DFT results

| Formula | Symmetry | Functional | Electron band mass [mₑ] |
|---|---|---|---|
| ReAgCl₆ | C2/m | r2SCAN+rVV10 | 11.00 |